With PBEsol, we obtain for ordered Sc₀.₅Ga₀.₅N in R3̄m a volume per atom of 10.3 Å³ per atom.
Calculations on Y2Pt4ZnAl3 in P-4m2 with r²SCAN yield a volume per atom of 18.1 Å³ per atom.
Calculations on HgZn₂S₂Se in R3m with r²SCAN yield a volume per atom of 22.6 Å³ per atom.
Calculations on Cu3ScAl2Se6 in C2 with HSE06+D3 yield a volume per atom of 22.3 Å³ per atom.
Calculations on ZnPbTi₄N₂ in P6̄m2 with CHGNet 0.3.0 (machine-learned potential) yield a volume per atom of 14.4 Å³ per atom.
With SevenNet-0 (machine-learned potential), we obtain for Na₂ScInCl₆ in R3 (50% unlike-species pairs, R3 ordering) a volume per atom of 27.1 Å³ per atom.
Calculations on ReMo₂S₃Se₃ in P3m1 with r²SCAN+D3(BJ) yield a volume per atom of 19.0 Å³ per atom.
Calculations on ordered CdTe₀.₇₅S₀.₂₅ in Pm3̄m with r²SCAN yield a volume per atom of 26.4 Å³ per atom.